DFT results

## Ir5AuZn6 (Immm), neutral Au-on-Ir antisite (site 1 of 3), 24-atom cell, from the pure elements
HSE06 hybrid DFT results
remark: doubtful: it includes the strain energy of another functional's geometry
formation energy: -0.34 eV